Computed values

| Formula | Space group | Case | Theory | Remark | Result | observed |
|---|---|---|---|---|---|---|
| Hg2GeTe4(100) slab | No. 82 | - | r²SCAN | - | E_surf 0.26 J m⁻² | - |
| RhPd3Si8 | Pm-3m | (221) surface | r²SCAN | - | E_surf 0.99 J m⁻² | - |
| KLuMgSe3 | No. 63 | - | r²SCAN | - | cell volume per atom 28.1 Å³/atom | - |
| Ni5Ir6 | No. 2 | - | r²SCAN | the magnetic order is undecided | maximum local moment m_max 0.60 Bohr magnetons; magnetization 0.23 T; magnitude of the spin polarization at the Fermi level 14 %; E(lowest non-FM order) − E(FM) 2 meV per magnetic atom | - |
| Ni2Mn3O8 | R-3m | neutral Ni vacancy, Ni-rich | r2SCAN+U | - | energy of formation 4.63 eV | - |
| wurtsalt ZnZrN2 | - | - | HSE06+D3 | - | total magnetic moment per atom 0.00 μB per atom | - |
| calcite calcium carbonate | - | - | an estimate of Ce³⁺'s light (r2SCAN+U ΔSCF and a learned potential's force constants, scaled to measurement) | - | estimated Eem (Ce³⁺, 5d→4f) 3.61 eV | - |
| SbO(PO4) | No. 15 | - | r2SCAN+rVV10 | - | total magnetic moment per atom 0.00 μB per atom | - |
| AlB2-type zirconium diboride(10-11) slab | - | slab: large | r²SCAN | - | r2SCAN Ead(OH) -1.90 eV | - |
| Cd7ZnNHTe8 | No. 1 | - | r2SCAN+rVV10 | - | ρ 5.69 g cm⁻³; cohesive energy (E_coh) 2.50 eV per atom | - |
| Tl3SiTe3 | P-1 | - | r2SCAN+rVV10 | - | ρ 7.25 g cm⁻³; ΔE vs. competing phases -28 meV per atom; cohesive energy (E_coh) 3.06 eV per atom | density 7.37 g/cm³ (triclinic, X-ray density from lattice parameters) |
| BaAgO2 | No. 63 | neutral O vacancy, O-rich chemical potentials | r²SCAN | - | energy of formation 1.18 eV | - |
| FeIn31O32 | I4mm | - | HSE06 | - | calculated energy gap 1.55 eV | - |
| Cr8O21 | No. 2 | - | r2SCAN+U, with faces that a learned potential relaxed and DFT didn't | - | formation energy of a 5 nm nanoparticle from MLIP-relaxed slabs (no DFT relaxation) -1.637 eV per atom | - |
| MgGa2SnN4 | No. 121 | - | r2SCAN+rVV10 | - | shear elastic modulus 83 GPa; Young's modulus of elasticity 214 GPa | - |
| BiInS3 | No. 11 | Si substituting for Bi | the study of a defect in HSE06 (in r2SCAN+rVV10's lattice) | - | HSE06 donor charge transition level below the conduction band minimum 0.20 eV; defect acceptor ionization energy EA − EV calculated with HSE06 1.80 eV; HSE06-calculated depth ΔE of the deepest defect level from the closer of Ec and Ev 0.20 eV | - |
| chromium arsenate | No. 62 | - | r2SCAN+rVV10 | - | ρ 4.79 g cm⁻³; ΔE vs. competing phases 38 meV per atom; cohesive energy (E_coh) 4.86 eV per atom | - |
| orthorhombic dinickel silicide | - | - | LDA | - | total magnetic moment per atom 0.00 μB per atom | - |
| Al7Ta16SbO48 | Fmmm | - | HSE06 | - | calculated energy gap 0.80 eV | - |
| SrIn2As2(10-10) slab | No. 194 | - | r²SCAN | - | E_surf 0.64 J m⁻² | - |
| Sm2C2Te(10-1) slab | No. 12 | - | r²SCAN | - | E_vac − EF 3.27 eV | - |
| BaHf4N6 | No. 63 | - | r²SCAN | - | ρ 10.42 g cm⁻³; ΔE vs. competing phases 16 meV per atom; cohesive energy (E_coh) 6.86 eV per atom | - |
| La16Ni7MnIr8O48 | No. 2 | - | r2SCAN+U | - | cell volume per atom 12.5 Å³/atom | - |
| VPt2Be | P4/mmm | - | r²SCAN | - | total magnetic moment per atom 0.00 μB per atom | - |